DFT results

[DFT (r2SCAN)] Ca2InGaN2 (P4mm, tetragonal), ytterbium-for-calcium substitution (Yb_{Ca}) (site 1 of 2), substituted fraction x = 1/8 (remark: doubtful: a missing or small moment may come from starting with too little spin, or none): density of states within about 0.4 eV of the Fermi energy = 0.597 states/eV per atom